{"compound": "rock salt niobium nitride", "method": "DFT-LDA", "remark": "doubtful", "electronic density of states near the Fermi level (within about 0.2 eV) [states/eV per atom]": 0.453}
{"compound": "Pt3NiSi4", "space_group": "Pm", "system": "-1% biaxial strain in the (001) plane", "method": "DFT (PBE)", "electronic density of states near the Fermi level (within about 0.2 eV) [states/eV per atom]": 0.302, "E_strained − E_unstrained [meV per atom]": 2.512, "mean in-plane stress (negative in compression) [GPa]": -2.664}
{"compound": "Mo", "space_group": "Im-3m", "method": "DFT (PBE)", "electronic density of states near the Fermi level (within about 0.2 eV) [states/eV per atom]": 0.634, "Fermi velocity averaged over the Fermi surface [10⁵ m/s]": 7.734, "polycrystalline shear modulus in the Voigt-Reuss-Hill approximation [GPa]": 117.2, "VRH Young's modulus [GPa]": 305.7, "C11 [GPa]": 459.7, "C44 [GPa]": 99.56, "lab value": "shear modulus = 125 GPa (bcc, polycrystal), Young's modulus = 330 GPa (annealed), C11 = 441.6 GPa (single crystal), C44 = 110 GPa (bcc)"}
{"compound": "Si4CSn3", "space_group": "Pm, monoclinic", "system": "P = 1 GPa", "method": "r2SCAN meta-GGA", "remark": "doubtful: the k-mesh, or the interpolation on it, may be too coarse", "electronic density of states near the Fermi level (within about 0.2 eV) [states/eV per atom]": 0.184}
{"compound": "Hf5VC4", "space_group": "P-3m1, trigonal", "method": "DFT (PBEsol)", "electronic density of states near the Fermi level (within about 0.2 eV) [states/eV per atom]": 0.311}
{"compound": "Sn2S2SeTe", "space_group": "P3m1", "method": "LDA+SOC", "electronic density of states near the Fermi level (within about 0.2 eV) [states/eV per atom]": 0.243}
{"compound": "Ga2B3N4P", "space_group": "R3m, rhombohedral", "method": "PBE+D3", "electronic density of states near the Fermi level (within about 0.2 eV) [states/eV per atom]": 0.146}
{"compound": "PdPt3Ge4", "space_group": "Pm, monoclinic", "method": "DFT (PBE)", "electronic density of states near the Fermi level (within about 0.2 eV) [states/eV per atom]": 0.261}
{"compound": "MnFeCo3Pd3", "space_group": "Pmmm, orthorhombic", "method": "PW91", "electronic density of states near the Fermi level (within about 0.2 eV) [states/eV per atom]": 1.131, "spin polarisation near the Fermi level [%]": -17.06, "largest on-site spin moment [μB]": 2.997}
{"compound": "Bi2RuAlO6", "space_group": "P4/mmm", "system": "at 8 GPa", "method": "PBEsol+U", "electronic density of states near the Fermi level (within about 0.2 eV) [states/eV per atom]": 0.391, "spin polarisation near the Fermi level [%]": -3.72, "largest on-site spin moment [μB]": 0.540}
{"compound": "HfMoN2", "space_group": "P4/mmm, tetragonal", "method": "r2SCAN meta-GGA", "electronic density of states near the Fermi level (within about 0.2 eV) [states/eV per atom]": 0.617, "Fermi velocity averaged over the Fermi surface [10⁵ m/s]": 4.821}
{"compound": "fcc silver", "system": "+2% strain applied along the [001] axis", "method": "r2SCAN meta-GGA", "electronic density of states near the Fermi level (within about 0.2 eV) [states/eV per atom]": 0.263, "Fermi velocity averaged over the Fermi surface [10⁵ m/s]": 14.62}
{"compound": "epsilon-tantalum nitride", "space_group": "P-62m, hexagonal", "system": "(0001)-plane biaxial strain: -1.5%", "method": "rVV10", "electronic density of states near the Fermi level (within about 0.2 eV) [states/eV per atom]": 0.089}
{"compound": "RuPt2NiSi2", "space_group": "R-3m, rhombohedral", "method": "LAK", "electronic density of states near the Fermi level (within about 0.2 eV) [states/eV per atom]": 0.642}
{"compound": "rutile tungsten dioxide", "space_group": "P42/mnm, tetragonal", "method": "DFT (PBE)", "electronic density of states near the Fermi level (within about 0.2 eV) [states/eV per atom]": 0.296}
{"compound": "ReSSe", "system": "sheet", "method": "DFT (PBE)", "electronic density of states near the Fermi level (within about 0.2 eV) [states/eV per atom]": 0.528, "in-plane ⟨Y2D⟩ [N/m]": 81.55}
{"compound": "TiNbSiGe", "space_group": "Pmm2, orthorhombic", "system": "(001)-plane biaxial strain: -1%", "method": "DFT (PBEsol)", "electronic density of states near the Fermi level (within about 0.2 eV) [states/eV per atom]": 0.531, "E_strained − E_unstrained [meV per atom]": 3.597, "mean in-plane stress (negative in compression) [GPa]": -3.694}
{"compound": "HfNbGa4", "space_group": "Pmmm, orthorhombic", "system": "fixed HfVGa4 cell", "method": "DFT (PBE)", "electronic density of states near the Fermi level (within about 0.2 eV) [states/eV per atom]": 0.437}
{"compound": "ordered Si0.5Ge0.25Sn0.25", "space_group": "R3m, rhombohedral", "method": "DFT (PBEsol)", "electronic density of states near the Fermi level (within about 0.2 eV) [states/eV per atom]": 0.063}
{"compound": "VPt2S6", "space_group": "C2/m, monoclinic", "method": "DFT-LDA", "electronic density of states near the Fermi level (within about 0.2 eV) [states/eV per atom]": 0.458, "spin polarisation near the Fermi level [%]": 77.55, "largest on-site spin moment [μB]": 1.060}
{"compound": "Cd3Se2Te", "space_group": "Immm, orthorhombic", "method": "DFT (PBE)", "electronic density of states near the Fermi level (within about 0.2 eV) [states/eV per atom]": 0.223}
{"compound": "face-centered cubic platinum", "method": "DFT (PBEsol)", "electronic density of states near the Fermi level (within about 0.2 eV) [states/eV per atom]": 1.782, "Fermi velocity averaged over the Fermi surface [10⁵ m/s]": 4.320, "polycrystalline shear modulus in the Voigt-Reuss-Hill approximation [GPa]": 63.27, "VRH Young's modulus [GPa]": 176.7, "C11 [GPa]": 350.6, "C12 [GPa]": 251.7, "lab value": "shear modulus = 61 GPa (fcc), Young's modulus = 169 GPa (polycrystal, 293 K, annealed at 700 C, dynamic), C11 = 346.7 GPa (cubic, single crystal), C12 = 250.7 GPa (fcc, 298 K)"}
{"compound": "CaCr2PAs", "space_group": "P3m1, trigonal", "system": "P = 4 GPa", "method": "r2SCAN meta-GGA", "electronic density of states near the Fermi level (within about 0.2 eV) [states/eV per atom]": 0.664, "spin polarisation near the Fermi level [%]": -3.47, "largest on-site spin moment [μB]": 3.210}
{"compound": "LaRe3Si2", "space_group": "P6/mmm", "method": "DFT (PBE)", "remark": "doubtful: the k-mesh, or the interpolation on it, may be too coarse", "electronic density of states near the Fermi level (within about 0.2 eV) [states/eV per atom]": 0.809}
{"compound": "Zr3NiSi4", "space_group": "Pm, monoclinic", "method": "DFT (PBEsol)", "electronic density of states near the Fermi level (within about 0.2 eV) [states/eV per atom]": 0.535}
{"compound": "MoSi2-type Au2Al", "space_group": "I4/mmm, tetragonal", "system": "-3% strain applied along the [001] axis", "method": "r2SCAN meta-GGA", "electronic density of states near the Fermi level (within about 0.2 eV) [states/eV per atom]": 0.245, "Fermi velocity averaged over the Fermi surface [10⁵ m/s]": 11.74, "E_strained − E_unstrained [meV per atom]": 4.508, "tension-positive uniaxial stress [GPa]": -2.015}
{"compound": "B2 HfCo", "space_group": "Pm-3m", "system": "at 4 GPa", "method": "DFT-LDA", "remark": "not the ground state", "electronic density of states near the Fermi level (within about 0.2 eV) [states/eV per atom]": 1.056, "Fermi velocity averaged over the Fermi surface [10⁵ m/s]": 4.132}
{"compound": "fluorite-type nickel disilicide", "system": "-2.4% strain applied along the [001] axis", "method": "LAK", "electronic density of states near the Fermi level (within about 0.2 eV) [states/eV per atom]": 0.269, "Fermi velocity averaged over the Fermi surface [10⁵ m/s]": 6.602, "E_strained − E_unstrained [meV per atom]": 1.950, "tension-positive uniaxial stress [GPa]": -2.079}
{"compound": "Ag3Cu3Sn2", "space_group": "P-6m2", "system": "+2.4% uniaxial strain along [1-100]", "method": "LAK", "electronic density of states near the Fermi level (within about 0.2 eV) [states/eV per atom]": 0.248}
{"compound": "Ti2SiGe", "space_group": "Pmmm", "system": "-1% biaxial strain in the (001) plane", "method": "DFT (PBEsol)", "electronic density of states near the Fermi level (within about 0.2 eV) [states/eV per atom]": 0.598, "E_strained − E_unstrained [meV per atom]": 2.262, "mean in-plane stress (negative in compression) [GPa]": -2.380}
{"compound": "WMoO5", "space_group": "I4mm, tetragonal", "method": "DFT (PBE)", "electronic density of states near the Fermi level (within about 0.2 eV) [states/eV per atom]": 0.408}
{"compound": "TiSTe", "system": "freestanding sheet, uniaxially strained in-plane by +1.5%, normal to a shortest lattice vector", "method": "rSCAN", "electronic density of states near the Fermi level (within about 0.2 eV) [states/eV per atom]": 0.247}